Simulation summary

PBEsol, for the best-conducting or the mean polarisation predicts that tetragonal CdBaSbP [P4/nmm] (wavelength: 633, thickness: 10) has an energy of the lowest-lying plasmon mode for the most conducting or the mean polarization of 11.86 eV.